{"formula": "γ-Mg₂SiO₄", "case": "biaxial ε_∥ = -3.6%, (001) plane", "xc": "rigid-ion Morse (force field)", "energy relative to the unstrained structure [meV per atom]": 28.70, "average in-plane normal stress (+ tensile, − compressive) [GPa]": -14.19}